Crystal & System & Functional & Remark & Result \\
\hline
unsupported 5-cation-layer ZrO₂ (-111) slab cleaved from the monoclinic P21/c phase & with 2 H2O taken up on each face per 44 Å² cell & r²SCAN+rVV10 & not checked against measurements & average M–OH bond length for surface OH coordinated to 2 cations 2.21 Å; avg. OH Bader charge (at the surface, bound to 2 cations) -0.70 e; mean surface M–(μ_1-H₂O) distance 2.31 Å; mean net Bader charge of H₂O attached to 1 cation at the surface 0.01 e \\
substrate-free HfO₂ film 5 cation layers thick, cut parallel to the (101) plane of the tetragonal P42/nmc crystal & indexed on a 3.6 × 3.6 × 5.2 Å cell, with 1 H2O taken up on each face per 45 Å² cell & r²SCAN+rVV10 & not checked against measurements & average M–OH bond length for surface OH coordinated to 2 cations 2.20 Å; avg. OH Bader charge (at the surface, bound to 2 cations) -0.70 e \\